Simulation summary

Ga₂O₃ in the amorphous state, Ga atom (bonded to 5 O; 3.21 Å from the defect) at interstitial H (charge -1; as a hydroxyl; nearest metals Ga at 2.4 Å, Ga at 2.5 Å, Ga at 2.5 Å, Ga at 2.6 Å and Ga at 2.9 Å) / LAK on r²SCAN geometries (remark: such values missed their lab check; a learned potential made the glass; metals trap two of the electrons, and in HSE06 such forms are almost never as stable as charge +1) / quadrupole coupling C_Q of ⁷¹Ga: -7.6 MHz
amorphous InGaZnO₄ with a low mass density of 5.53 g cm⁻³, Ga atom (bonded to 4 O; 3.82 Å from the defect) at an O vacancy holding two H (charge 0; as two H on metals; the missing O was bonded to 1 In and 2 Ga; nearest metals Ga at 1.6 Å, In at 2.2 Å, Ga at 2.5 Å, Zn at 2.9 Å and Ga at 3.6 Å) / LAK on r²SCAN geometries (remark: such values missed their lab check; a learned potential made the glass) / quadrupole coupling C_Q of ⁷¹Ga: -10.8 MHz